Calculations on the initial uptake of MoCl5 after the inhibitor benzotriazole (100 Pa; a full layer wherever it stays) on bare W(110) versus amorphous Si3N4 with 4.3 NH2 and 4.3 NH per nm² (precursor at 10 Pa) with transition-state theory on rev-vdW-DF2//r2SCAN+rVV10 (no better than guessing on published processes) (remark: this method missed its lab check on sticking probabilities; first steps on ideal surfaces, not a film's selectivity; one patch of a glass that a learned potential made; the limits are for a further step that takes 1 s or no time; the slab has a lower form; this approach missed its lab check on selectivity; uptake on Si3N4 is rough; uptake on W(110) may be too high) yield a lower limit of log_10[R_uptake(W(110))/R_uptake(Si3N4)] at 250 °C of 13.4, a lower limit of log_10[R_uptake(W(110))/R_uptake(Si3N4)] at 400 °C of 11.7, a lower limit of log_10[R_uptake(W(110))/R_uptake(Si3N4)] at 550 °C of 10.7, an upper limit of log10 of the uptake rate on W(110) over that on Si3N4 at 250 °C of 25.6, an upper limit of log10 of the uptake rate on W(110) over that on Si3N4 at 400 °C of 21.2 and an upper limit of log10 of the uptake rate on W(110) over that on Si3N4 at 550 °C of 18.4.